Simulation summary

Task: estimate the HSE06-D3(BJ) on r2SCAN+rVV10 geometries result for a bilayer of GaSe-type Ga2SSe (S-Ga-Ga-Se from the bottom) on GaSe midway between AbbA BaaB and AbbA CbbC stacking (bottom-up stacking notation, uppercase anions, strained into a commensurate 1×1 cell) (remark: not checked against measurements; sensitive to the layer spacing, which this method didn't relax).
Answer: ΔE w.r.t. AbbA BaaB stacking 17.56 meV per unit cell

Task: estimate the GGA-PBEsol result for Al1 P1 (F-43m, #216) (under [111] uniaxial tensile stress).
Answer: true tensile stress σ at ε = 15% 17.1 GPa, true tensile stress σ at ε = 17.5% 17.7 GPa, true tensile stress σ at ε = 20% 17.5 GPa and true tensile stress σ at ε = 22.5% 16.2 GPa

Task: estimate the rev-vdW-DF2 result for a GaS-supported PtSSe layer (S-Pt-Se bottom to top) in AbbA CaB registry (bottom-up stacking notation, uppercase anions, strained into a commensurate 1×1 cell) (remark: not checked against measurements).
Answer: valence band maximum with respect to the top-surface vacuum level -5.399 eV and E_C − E_vac,top -4.291 eV

Q: What does HSE give for Zr incorporated on the Al sublattice next to a vacancy on the N sublattice in Al1 N1 (charge -1, spin 1/2, about Cs symmetry, nucleus: Al with 4 N at 1.87 to 1.90 Å, 3.32 Å from the atom with the most spin, mean of 2 alike) (remark: the isotropic part lacks core polarization)?
A: The principal ²⁷Al hyperfine coupling of smallest magnitude is 7.15 MHz, the intermediate-magnitude principal component of A(²⁷Al) is 7.26 MHz and the largest-magnitude principal value of the ²⁷Al hyperfine tensor is 9.44 MHz.